DFT-PBEsol predicts that Sc₅Tl₃ (P6₃/mcm) has a net spin moment of 0.0 Bohr magnetons per atom.

DFT-r2SCAN predicts that Ba₂CuSi (P6₃/mmc) has a net spin moment of 0.0 Bohr magnetons per atom.

DFT-PBE predicts that ζ′-Au₅Sn has a net spin moment of 0.0 Bohr magnetons per atom.

DFT-PBEsol predicts that HfN₂Sc (R-3m) has a net spin moment of 0.0 Bohr magnetons per atom.

Experimentally, CrS2Tl (phase not stated) has a saturation moment per atom of 0.497 μB (powder, 3 K). r2SCAN+rVV10 gives CrS₂Tl (R-3m) (remark: the magnetic order is undecided) a net spin moment of 0.8 Bohr magnetons per atom.

DFT-r2SCAN predicts that CdPbPt (F-43m) has a net spin moment of 0.0 Bohr magnetons per atom.

DFT-r2SCAN gives cobalt monosilicide (P6/mmm) a net spin moment of 0.0 Bohr magnetons per atom.

DFT-HSE06 gives lanthanum tantalum oxynitride (Imma) a net spin moment of 0.0 Bohr magnetons per atom.